Simulation summary

α-cristobalite SiO₂(101) with 4.9 Q3 silanols per nm², etch step (*CH2)(*O)2SiF + H(g) → (*O)2SiHF + *CH2• (H• breaking the Si-C back bond, from the Si side; CH2 in place of one of the site's O neighbours), simulation cell with a 1.63 nm² cross-section parallel to the surface by ωB97M-V//r²SCAN+rVV10 (remark: not checked against measurements) -> adsorption energy before reaction (negative if bound) 0.04 eV, product energy with respect to the separated reactants 0.46 eV
Si(100)-(2×1) with H-Si-Si-H surface dimers, reaction Si-H* + HfCl4 → Si-Cl* + HfHCl3 (ligand's swap with surface hydrogen), cell cross-section 1.18 nm² parallel to the surface by HSE06-D3(BJ)//r²SCAN+rVV10 (remark: not checked against measurements) -> adsorption energy before reaction (negative if bound) -0.65 eV, ΔE_rxn from the separated reactants to the separated products 1.09 eV, reaction energy from separated reactants to adsorbed products, before desorption 0.22 eV, E_des (product) 0.87 eV